First-principles data

* MnLiPO4 (Pnma): r2SCAN+rVV10 cohesive energy 5.33 eV per atom
* Gd5Si3 (P63/mcm): r2SCAN cohesive energy 4.99 eV per atom
* alpha-quartz GeO2: r2SCAN cohesive energy 4.95 eV per atom; vs experiment: cohesive energy 4.9094 eV per atom (hexagonal, 0 K)
* Rh: r2SCAN+rVV10 cohesive energy 5.82 eV per atom; vs experiment: cohesive energy 5.77 eV per atom (heat of sublimation)
* spinel Fe2MnO4 (Fd-3m): r2SCAN cohesive energy 5.20 eV per atom
* Sr2YbNbO6 (P21/c): r2SCAN cohesive energy 6.20 eV per atom
* Ga2Y (P6/mmm), structure relaxed at the r²SCAN level: RPA cohesive energy 3.98 eV per atom
* calcite-type MgCO3, structure relaxed at the r²SCAN level: AFQMC cohesive energy 5.71 eV per atom; vs experiment: cohesive energy 5.648 eV per atom
* monoclinic ZrLi2O3: r2SCAN+rVV10 cohesive energy 5.96 eV per atom
* InBa3S4Cl (I4/mcm): r2SCAN cohesive energy 4.51 eV per atom
* CsCl-type CsBr: r2SCAN+rVV10 cohesive energy 3.19 eV per atom; vs experiment: cohesive energy 591 kJ/mol, or 3.06 eV per atom (heats of formation)
* C14 Fe2Sc: r2SCAN cohesive energy 4.60 eV per atom